First-principles data

| formula | space group | method | remark | lowest photon energy with direct absorption coefficient α_dir ≥ 1 μm⁻¹ [eV] | calculated onset–gap separation (E_onset − E_gap) [eV] | lowest photon energy with direct absorption coefficient α_dir ≥ 10 μm⁻¹ [eV] | optical absorption coefficient for vertical transitions at a wavelength of 589 nm [per μm] | ideal solar cell efficiency η (thickness L = 0.5 μm, direct absorption) [%] |
|---|---|---|---|---|---|---|---|---|
| C₁₄H₁₅N₃S | P1̄ | r2SCAN+rVV10 shifted to the HSE06 gap | - | 3.63 | 0.08 | 3.81 | 0.00 | 0.8 |
| (H₃O)Nd(SO₄)₂ | P2₁/c | r2SCAN+rVV10 shifted to the HSE06 gap | 4f levels left out | 7.63 | 0.07 | 8.03 | 0.00 | 0.0 |
| CoCrO3 | R-3 | r2SCAN+U shifted to the HSE06 gap | - | 3.86 | 0.03 | 3.99 | 0.00 | 0.1 |
| K₂Pb(SeO₄)₂ | R3̄m | r2SCAN shifted to the HSE06 gap | - | 5.75 | 0.45 | 5.87 | 0.00 | 0.0 |